Calculated properties

When La2YO3 (space group P-3m1) is calculated with HSE, the ΔEf is -2.90 eV atom⁻¹.
When BeCu2GeSe3S (space group Cm) is calculated with HSE, the hole effective mass mh* harmonically averaged over directions is 0.337 m0 and the ΔH_mix relative to BeCu2GeS4 (I-42m) and BeCu2GeSe4 (I-42m) is 4.180 meV/atom.
When ReMo2S5Te (space group Cm) is calculated with HSE06+D3(BJ), the DOS near EF (about ±0.4 eV) is 0.341 states/eV per atom and the largest normal-mode wavenumber at the simulation cell's Brillouin-zone center is 437.2 cm^-1.
We ran r²SCAN+D3(BJ)+SOC on RbCsY2Se4 (space group P-6m2) and found that its CBM effective mass is 0.52 m0.
We ran rVV10 on InBi5S2Se2Te5 (space group Cm) and found that its hole effective mass mh* harmonically averaged over directions is 0.202 m0 and its ΔH_mix relative to Bi6S2Se2Te5 (C2/m) and In6S2Se2Te5 (C2/m) is 4.312 meV/atom.
When Al4NP2As (space group R3m) (at 6 GPa) is calculated with r²SCAN, the cell volume per atom is 17.4 Å3/atom.
When Ba4Mn4Sn3Ge (space group I4mm) is calculated with MACE-MPA-0 (machine-learned potential) (remark: not the ground state), the ΔEf is -0.25 eV atom⁻¹.
When LaGa6AlN8 (space group P-42m) is calculated with PET-OMAD-S (machine-learned potential), the c44 is 58.46 GPa, the Voigt-Reuss-Hill Poisson ratio ν_VRH is 0.344, the aggregate compressional wave velocity VP is 6.282 km s⁻¹, the polycrystalline transverse sound velocity is 3.065 km s⁻¹ and the Debye temperature from elastic constants is 444.2 K.
We ran LDA on BaZrF6 (space group Cmme) (remark: doubtful: it includes the strain energy of another functional's geometry) and found that its ΔEf is -4.13 eV atom⁻¹.
We ran GGA-PBEsol on Na2InGaH4 (space group Amm2) (+0.8% uniaxial strain along [001]) (remark: doubtful) and found that its orientationally averaged electronic relative permittivity εr,∞ is 7.432 and its direction-averaged n(0) is 2.726.
We ran SevenNet-0+D3(BJ) (machine-learned potential) on In4TeSe2S (space group Cm) and found that its cell volume per atom is 29.8 Å3/atom.
We ran r²SCAN+SOC on Gd3ZrO (space group P-4m2) (-4.5% uniaxial strain along [001]) and found that its net magnetic moment μ is 0.00 μB per atom.
We ran AM05 on VGa3 (space group I4/mmm) and found that its DOS near EF (about ±0.2 eV) is 0.261 states/eV per atom and its mean Fermi velocity ⟨vF⟩ is 2.250 10⁵ m/s.
When NbWRu6Si4 (space group I4/mmm) (at 2 GPa) is calculated with rev-vdW-DF2, the calculated band-gap energy is 0.00 eV.
We ran AM05 on MnCo2Al (space group Fm-3m) (+2.4% biaxial strain in the (111) plane, other dimensions held) and found that its DOS near EF (about ±0.2 eV) is 0.618 states/eV per atom, its mean Fermi velocity ⟨vF⟩ is 1.549 10⁵ m/s, its spin polarization near the Fermi level is 68.25 %, its largest local magnetic moment (spin contribution) is 2.681 μ_B, its energy relative to the unstrained structure is 19.27 meV/atom and its mean in-plane stress σ∥ (positive = tensile) is 11.28 GPa.
We ran r²SCAN on YFe2S3 (space group P-3m1) (remark: not the ground state) and found that its c44 is -8.87 GPa and its largest local magnetic moment (spin contribution) is 3.276 μ_B.